First-principles data

Q: What does GGA-PBEsol give for ErZrOs2 (space group P4/mmm)?
A: The volume is 17.8 Å³/atom.

Task: estimate the HSE result for Tl3AlSe4 (space group #121).
Answer: calculated smallest direct gap 1.20 eV